With r2SCAN with HSE06 band edges, we obtain for Cu on Ge(001) (remark: this method failed a lab check: a barrier's change between two contacts on one III–V crystal; this method failed a lab check: a barrier's change between two nitrides or other such compounds on Si or Ge) an electron barrier of 0.563 eV and a hole barrier of 0.0892 eV. In experiments on Cu on Ge, the Schottky barrier for electrons is 0.48 eV (300 K, n-type).
Calculations on a hexagonal CdSe(11-20)/t-HfO₂(001) junction with r2SCAN+rVV10 yield a work of separation of 0.537 J/m², a shortest distance across of 2.29 Å and an interface dipole of -0.580 eV.